{"formula": "N_O near the a-SiO2/a-InGaZnO4 interface", "case": "site with 1 In, 1 Si and 1 Zn neighbors in amorphous SiO2, 0.3 Å away from interface 1", "xc": "HSE06 hybrid DFT", "remark": "one site in one model; a metastable level; includes a wider rearrangement of the stack; not converged with the cell's size; this method missed its lab check; includes rebonding", "vertical transition level relative to the a-InGaZnO4 valence band maximum, q = 0 → -1 [eV]": 3.56, "E_rel (q: 0 → -1, after the vertical transition) [eV]": 1.47, "ΔQ (0/-1) [amu^½ Å]": 21.4}
{"formula": "Zn_Al near the a-Al2O3/a-InGaZnO4 interface", "case": "5.0 Å from interface 1 in a-Al2O3, coordinated by 5 O", "xc": "HSE06 hybrid DFT", "remark": "one site in one model; the glass itself may hold the carrier; this method missed its lab check; includes rebonding", "vertical transition level relative to the a-InGaZnO4 valence band maximum, q = +1 → 0 [eV]": 2.52, "E_rel (q: +1 → 0, after the vertical transition) [eV]": 2.03, "ΔQ (+1/0) [amu^½ Å]": 12.4}